## HfZrO4 (Pc, monoclinic), Hf-site Fe, spin-polarized, total moment 6 μB at charge state 0 and 5 μB at charge state -1
HISS results
remark: the same atoms are lower as another defect; the spin is unsure; such barriers missed their lab check, and real ones can be far lower
nonradiative electron capture barrier in the Marcus approximation, charge state 0 before capture: 2.31 eV